Calculations on the gas-phase dissociative electron attachment e⁻ + ZnMe(OEt) → ZnMe + OEt⁻ with CCSD(T)//ωB97X-D3(BJ) (remark: not checked against measurements) yield a thermodynamic threshold (T = 0 K) of 2.27 eV.